[the study of a defect (r²SCAN, against HSE06's band edges)] Li₃La₂(BO₃)₃ (space group P2₁/c, #14), interstitial hydrogen atom (Hᵢ): defect formation energy E_f (EF at midgap, most favorable chemical potentials) = 1.50 eV
[the study of a defect (r²SCAN, against HSE06's band edges, with one trapped carrier's self-interaction removed)] forsterite (Mg2SiO4) (space group Pnma), Na on Mg's site: defect formation energy E_f (EF at midgap, most favorable chemical potentials) = 0.16 eV
[the study of a defect (r²SCAN+rVV10, against HSE06's band edges)] brownmillerite Sr2In2O5 (space group Ima2), N on O's site: defect formation energy E_f (EF at midgap, most favorable chemical potentials) = 2.51 eV
[the study of a defect (r²SCAN, against HSE06's band edges)] lakargiite (CaZrO₃), interstitial phosphorus atom (Pᵢ): defect formation energy E_f (EF at midgap, most favorable chemical potentials) = 1.53 eV, interstitial formation energy at mid-gap (elemental reference) = 1.42 eV
[the study of a defect (r²SCAN, against HSE06's band edges, with one trapped carrier's self-interaction removed)] ordered Ga₀.₂₅Al₁.₇₅O₃ (space group R3̄, #148), sodium atom occupying a gallium lattice site (NaGa): defect formation energy E_f (EF at midgap, most favorable chemical potentials) = 0.82 eV
[the study of a defect (r²SCAN+rVV10, against HSE06's band edges)] orthorhombic GeS (space group Pnma), As on S's site: defect formation energy E_f (EF at midgap, most favorable chemical potentials) = 0.60 eV
[the study of a defect (r²SCAN+rVV10, against HSE06's band edges)] ordered Mg₀.₅Hg₀.₅Te (space group R3m, #160), magnesium self-interstitial (Mgᵢ): defect formation energy E_f (EF at midgap, most favorable chemical potentials) = 0.72 eV, interstitial formation energy at mid-gap (elemental reference) = -1.02 eV
[the study of a defect (r²SCAN, against HSE06's band edges)] Cu₃VSe₃S (space group R3m, #160), vacancy on the selenium sublattice (v_Se): defect formation energy E_f (EF at midgap, most favorable chemical potentials) = 2.76 eV